Compound; Theory; Remark; Bond dissociation energy at 0 K [eV]
vapor-phase elimination of atomic Br from CF2ClBr to give CF2Cl; CCSD(T)//ωB97X-D3(BJ); not checked against measurements; 2.74